Simulation summary

r2SCAN + SOC run on C12H10N10Zn (P-1) finished: valence spin splitting = 0.00 meV, valence spin splitting coefficient α = 0.00 eV Å, conduction spin splitting = 0.00 meV, conduction spin splitting coefficient α = 0.00 eV Å
r2SCAN + SOC run on rubidium lithium hafnium selenide (RbLiHfSe3) (P21/m) finished: valence spin splitting = 0.00 meV, valence spin splitting coefficient α = 0.00 eV Å, conduction spin splitting = 0.00 meV, conduction spin splitting coefficient α = 0.00 eV Å